monoclinic double perovskite Sr₂YNbO₆, n-type carriers by r²SCAN + SOC => (S²σ/τ)_max at T = 300 K 24 ×10¹⁰ W/(m K² s), (S²σ/τ)_max at T = 600 K 52 ×10¹⁰ W/(m K² s), (S²σ/τ)_max at T = 900 K 72 ×10¹⁰ W/(m K² s)